Computed values

Compound & Space group & Method & DOS within ~0.4 eV of E$_F$ [states/eV per atom] \\
\hline
HfTi3Si4 & Pmma & GGA-PBEsol & 0.557 \\